Crystal & Case & Functional & Remark & Shortest adsorbate–surface F–Mo distance [angstrom] & d_max(F–Mo_surf) [angstrom] & Δz above the uppermost heavy atom of the adsorbate-free surface [angstrom] \\
\hline
(110) surface of molybdenum with a 2×1 superstructure of oxygen in threefold hollows at half-monolayer coverage & F atom (bonded to 2 Mo of the surface; one of 2 alike) of reacted SF6 (split into F3S (on O) and 3 × F (on Mo)), adsorption density 0.89 nm⁻² & r²SCAN+rVV10 & other products may be lower & 2.06 & 2.15 & 0.5 \\